IrRhPt4Al8 (space group P2/m) by SG4 -> mean density of states in a window of roughly ±0.4 eV centred on E_F 0.161 states/eV per atom, mixing energy relative to RhPt₂Al₄ and IrPt₂Al₄ in the R3̄m structure 0.318 meV/atom
orthorhombic NiPt₆Fe₅ (space group #65), Va_Fe× (site 2 of 3), 36-atom cell, from the pure elements by PBEsol -> formation enthalpy 1.6 eV